First-principles data

ScRe2 (P63/mmc) was studied in HSE, where its density of states within about 0.4 eV of the Fermi level equals 0.494 states/eV per atom.
Within r²SCAN, Sb_Te (next to 1 Ag, 1 Cu and 2 In) in In4CuAg3Te8 (P-4, tetragonal) (1 in 16) is found to have a calculated widest gap near the Fermi level of 0.364 eV and a calculated gap between filled and empty levels of 0.000 eV.
Within LDA, Ir2Na2Rb3KBr12 (Cm, monoclinic) (remark: doubtful: it includes the strain energy of another functional's geometry) is found to have a formation energy of -1.5 eV/atom.
Al2Zr3Hf3C2 (Cm, monoclinic) was studied in PET-OMat-S (machine-learned potential), where its shear modulus (Hill average) equals 81.62 GPa, its Young's modulus (Hill average) equals 202.9 GPa, its highest zone-centre vibration of the computed cell equals 559.7 cm⁻¹, its energy of mixing from Zr3AlC and Hf3AlC in the Cmcm structure equals 0.030 meV/atom, its Poisson's ratio (Hill average) equals 0.243 and its longitudinal speed of sound in a polycrystal equals 5.376 km/s.
B_P in Zr2ScP (Cmcm, orthorhombic) (1 in 6) was studied in PET-MAD-S 1.6 (machine-learned potential), where its substitution energy equals 2.7 eV.
the SnGa2ZnSr(1 0 0) surface (Imm2, orthorhombic) (6.7 Å film) was studied in rMS-RPBEl, where its work function equals 3.8 eV.
Ga5InN6 (C2, monoclinic) was studied in HSE, where its shortest distance between two atoms equals 1.944 Å.
Mo2W4NbTa (P-4m2, tetragonal) was studied in HISS, where its density of states within about 0.4 eV of the Fermi level equals 0.344 states/eV per atom.
Within r²SCAN, a (110)-oriented slab of Ni2PdFe2Mn (about 7 Å thick (on the ordered crystal's own axes)) is found to have a net magnetic moment of 2.0 μB/atom.
Within r²SCAN, Cd_Pt (site 2 of 2) in D024 Pt3Ti (P6_3/mmc, hexagonal) (8.33% Cd) is found to have a lattice constant a of 5.570 Å, a lattice constant c of 9.155 Å, a mean distance from the doped site to its 12 nearest neighbours of 2.808 Å and a change in volume per atom of 1.634 %.
Ga2InAs2Sb (I-4m2, tetragonal) was studied in r²SCAN, where its lattice constant a equals 4.212 Å and its lattice constant c equals 17.99 Å.
Within HSE, the GaHf2N(11-20) surface (R-3m, rhombohedral) (7.9 Å film) (remark: doubtful: it includes the strain energy of another functional's geometry) is found to have a surface energy of 2.0 J/m2.
Within r²SCAN, the (100) surface of Cs2CuMnCl6 (I4/mmm) (3.6 Å film) is found to have a net magnetic moment of 0.4 μB/atom.
BiFeSc4 (C2/c, monoclinic) was studied in HSE (remark: doubtful: it includes the strain energy of another functional's geometry), where its formation energy equals -0.2 eV/atom.
A (001)-oriented slab of Sc3Se (about 8 Å thick, with In for the outermost Sc) was studied in PBEsol+SOC, where its work function equals 3.9 eV.
Sr3SiCl2 (Immm, orthorhombic) was studied in r²SCAN+D3(BJ), where its formation energy equals -1.7 eV/atom.
Within GGA-PBEsol, the (11-20) surface of HfZrN2 (P63/mmc) (6.3 Å film) is found to have a density of states within about 0.2 eV of the Fermi level of 0.362 states/eV per atom.
The (010) surface of AgBi2Se3Cl (P21/m) (6.1 Å film) was studied in LDA, where its calculated smallest direct gap equals 1.268 eV.
The (001) surface of Ca2Pd6Sb (C2/m) (12.1 Å film) was studied in LDA, where its work function equals 4.8 eV.
Within GGA-PBEsol, the NiSrGe3(1 0 0) surface (I4mm, tetragonal) (8.7 Å film) (remark: doubtful) is found to have a density of states within about 0.2 eV of the Fermi level of 0.429 states/eV per atom.
Al6Ir3Co3Ta4 (Fmm2, orthorhombic) was studied in SOGGA, where its density of states within about 0.4 eV of the Fermi level equals 0.831 states/eV per atom, its spin polarisation near the Fermi level equals -3.26 % and its largest spin moment on one atom equals 0.662 μB.
Mo substituting for Ti (site 2 of 3) in HfTi3N4 (C2/m) (1 in 18) was studied in GGA-PBEsol, where its density of states within about 0.4 eV of the Fermi level equals 0.391 states/eV per atom.
Sn_Al in AlPd3 (I4/mcm, tetragonal) (1 in 8) was studied in TM, where its density of states within about 0.4 eV of the Fermi level equals 0.562 states/eV per atom.
P_S in Ag3SF2 (C2/m, monoclinic) (1 in 5) was studied in r²SCAN-L, where its density of states within about 0.4 eV of the Fermi level equals 0.243 states/eV per atom.
Within r²SCAN, the Ga3PdSc4(1 1 0) surface (P4/mmm, tetragonal) (7.0 Å film) is found to have a mean distance to the nearest neighbour of 2.840 Å, a distance between the film's outermost nuclei of 5.055 Å and a shortest distance between two atoms of 2.644 Å.
Neutral Ti_Ga in GaTi2 (I4/mmm, tetragonal) (27-atom cell, Ga-rich) was studied in LDA (remark: doubtful: it includes the strain energy of another functional's geometry), where its formation energy equals 1.6 eV.
Within MACE-MPA-0 (machine-learned potential), the (10-11) surface of Co5Te6 (R-3) (5.4 Å film) is found to have a surface energy of 0.4 J/m2.
PdCoLa2Ge2N2 (P-4m2, tetragonal) was studied in PET-OMat-S (machine-learned potential), where its volume equals 17 Å³/atom.
Within r²SCAN, Br_Se in Ag3RbSe2 (P-3m1, trigonal) (1 in 12) is found to have a substitution energy of 0.8 eV.
Ga substituting for Si (site 2 of 2) in SiO2 (Cc) (1 in 16) was studied in GGA-PBEsol, where its lattice constant a equals 5.061 Å, its lattice constant b equals 8.804 Å, its lattice constant c equals 8.465 Å, its mean distance from the doped site to its 4 nearest neighbours equals 1.818 Å and its change in volume per atom equals 2.236 %.
Zn2SnCs2Te4 (C2/m, monoclinic) was studied in r²SCAN, where its volume equals 36 Å³/atom.
Within GGA-PBEsol, neutral V_O (site 3 of 3) in Sc5NO5 (C2/m, monoclinic) (33-atom cell, from the pure elements) is found to have a formation energy of 6.7 eV.